compound; symmetry; theory; result
orthorhombic KV3O7; Pmmn, orthorhombic; DFT (r2SCAN); bulk elastic modulus 35 GPa
monoclinic ZnSnSbAs; Cc, monoclinic; Boltzmann equation in r2SCAN+rVV10; "wave-like tunneling fraction of the lattice thermal conductivity at 300 K from the Boltzmann transport equation with r2SCAN 0.81 %; ratio of κL in the most conductive direction to that in the least conductive at 300 K (Boltzmann transport, r²SCAN) 1.11; smallest principal value of the lattice thermal conductivity tensor at 300 K from the Boltzmann transport equation with r²SCAN 11.43 W/(m K); average phonon broadening relative to mode frequency at 300 K from the BTE with the r2SCAN functional 1.03 %; average lattice thermal conductivity at 300 K (r2SCAN+rVV10) 12.0 W/(m K)"
rhombohedral Zr4GeTe5; R-3m, rhombohedral; r2SCAN+rVV10; volume per atom 27 A^3/atom
hexagonal ScHf3; P6_3/mmc, hexagonal; isotropic Eliashberg theory in r2SCAN; r2SCAN-based critical temperature within the isotropic Migdal–Eliashberg formalism 0.0 K